Calculated properties

BaYCu2Pb2 (P-3m1, No. 164)
functional: PBEsol
atomic volume: 25.5 Å^3/atom